Computed values

With r²SCAN+rVV10, we obtain for SnSeS (space group C2/m, #12) (at T = 600 K) a κ$_L$,a of 0.90 W m-1 K-1, a κ$_L$,b of 5.5 W m-1 K-1 and a κ$_L$,c of 5.7 W m-1 K-1.
Calculations on InS (space group R-3m, #166) (at T = 600 K) with r²SCAN+rVV10 yield a κ$_L$,a of 6.0 W m-1 K-1, a κ$_L$,b of 6.0 W m-1 K-1 and a κ$_L$,c of 0.99 W m-1 K-1.